Calculated properties

[r2SCAN+rVV10//rev-vdW-DF2] CF3CHO adsorbed on the Rh(100) surface (remark: the same calculation in rev-vdW-DF2 missed its lab check): adsorbate binding energy (negative = attractive) = -1.93 eV, reaction energy of formation from gaseous H2O, CH4, HF and H2 = 3.24 eV
[rev-vdW-DF2] Si3H8 adsorbed on Si-terminated Mo3Si(110) precovered with 8.9 Si per nm², 1.35 nm² cell (remark: this method missed its lab check on clean surfaces): adsorbate binding energy (negative = attractive) = -0.59 eV
[r2SCAN+rVV10//rev-vdW-DF2] Al(N(CH3)2)2I adsorbed on Al/Cu-terminated θ-CuAl2(101) (remark: the same calculation in rev-vdW-DF2 missed its lab check): adsorbate binding energy (negative = attractive) = -2.84 eV, formation energy relative to Al(s), CH4(g), NH3(g), HI(g) and H2(g) = -0.09 eV
[r2SCAN+rVV10//rev-vdW-DF2] NH3 on Ir(111) at an initial Cp coverage of 1.2 nm⁻², slab area 1.61 × 10⁻¹⁴ cm² per cell (remark: the same calculation in rev-vdW-DF2 missed its lab check on clean surfaces): adsorbate binding energy (negative = attractive) = -1.19 eV
[rev-vdW-DF2] adsorbed SiHCl3 on Si-terminated NbSi2(10-12) carrying 11.7 pre-adsorbed F per nm², slab area 1.53 × 10⁻¹⁴ cm² per cell (remark: this method missed its lab check on clean surfaces; the surface itself rearranges; the layer rearranges into a lower form than its reference; may include a further rebuilding of the surface): adsorbate binding energy (negative = attractive) = -0.36 eV
[optB88-vdW//rev-vdW-DF2] SiCl4 on Co/Si-terminated CoSi(100) + 3.2 Me-amd/nm² precoverage, 1.56 nm² cell, Me-amd: N,N'-dimethylacetamidinate (remark: the same calculation in rev-vdW-DF2 missed its lab check on clean surfaces; the layer has a lower arrangement that the search missed): adsorbate binding energy (negative = attractive) = -0.65 eV
[optB88-vdW//rev-vdW-DF2] Si3H8 adsorbed on Si-terminated tetragonal WSi2(112) precovered with 9.6 CO per nm², 1.24 nm² cell (remark: the same calculation in rev-vdW-DF2 missed its lab check on clean surfaces; the surface itself rearranges; the layer rearranges into a lower form than its reference; the layer has a lower arrangement that the search missed; the search may have missed a lower arrangement of the layer; may include a further rebuilding of the surface; the layer is metastable): adsorbate binding energy (negative = attractive) = -0.56 eV, change in adsorption energy relative to the clean surface (positive = weaker binding) = 0.07 eV
[r2SCAN+rVV10] AlHMe2 adsorbed on bare monoclinic HfO2(-111), non-dissociative adsorption, θ = 0.76 nm⁻² (remark: not checked against measurements; counts from the monomer, though the vapour can be largely dimers): electronic adsorption energy ΔE_ads, exothermic negative = -2.80 eV
[RPBE//rev-vdW-DF2] Al(C2H5)3/Al3Ti(110) (Al termination, CH3 precoverage 7.1 nm⁻²), slab area 1.4 × 10⁻¹⁴ cm² per cell (remark: the same calculation in rev-vdW-DF2 missed its lab check on clean surfaces; it may split as it lands; the layer has a lower arrangement that the search missed; the search may have missed a lower arrangement of the layer; the layer is metastable): adsorbate binding energy (negative = attractive) = 0.33 eV
[r2SCAN+rVV10//rev-vdW-DF2] adsorbed SiCl4 on Si-terminated TaSi2(10-12) carrying 6.5 pre-adsorbed Br per nm², slab area 1.53 × 10⁻¹⁴ cm² per cell (remark: the same calculation in rev-vdW-DF2 missed its lab check on clean surfaces): adsorbate binding energy (negative = attractive) = -0.39 eV, change in adsorption energy relative to the clean surface (positive = weaker binding) = 0.03 eV
[RPBE//rev-vdW-DF2] (CH3)3CNH2 on CH2CHCHCH2-precovered Ru(0001) (2.0 CH2CHCHCH2/nm²), slab area 1.02 × 10⁻¹⁴ cm² per cell (remark: the same calculation in rev-vdW-DF2 missed its lab check on clean surfaces): adsorbate binding energy (negative = attractive) = 0.18 eV, change in adsorption energy relative to the clean surface (positive = weaker binding) = 0.48 eV
[ωB97M-V//r2SCAN+rVV10] MeOH adsorbed on amorphous Ta2O5 with 4.7 OH per nm², non-dissociative adsorption, θ = 0.79 nm⁻² (remark: not checked against measurements; one small patch, and a learned potential made the glass; the surface is metastable, as it has a lower form): electronic adsorption energy ΔE_ads, exothermic negative = -1.08 eV